Calculated properties

| formula | system | method | remark | ground-state q_Bader(Ir) [e] | Bader charge of Ir with the core hole (hole charge included) [e] |
|---|---|---|---|---|---|
| Ir(111) with one fcc-bound O atom per four top-layer Ir atoms (2×2 periodicity) | surface Ir atom (bonded to O and 9 Ir, and to C of the adsorbate; 1.0 Å below the adsorbate-free surface's top heavy atom) beside the adsorbed product of the step Ru(EtCp)2 → Ru(EtCp)* + EtCp*, adsorption density 0.98 nm⁻² | r2SCAN on r2SCAN+rVV10 geometries | the product may have lower forms | 0.29 | 0.12 |